With WC, we obtain for F replacing N (next to 3 Nb and 3 Ta) in TaNb$_{3}$N$_{4}$ in No. 187 (1 in 16) (remark: doubtful: it includes the strain energy of another functional's geometry) an energy of substitution of 2.72 eV.